DFT results

At the PET-OMAD-S (machine-learned potential) level, ScPb2TaO6 (I4/m) (at 6 GPa) shows a volume of 13 Å³/atom.

At the PBEsol level, V2TaGe6 (C222) shows a volume of 15 Å³/atom.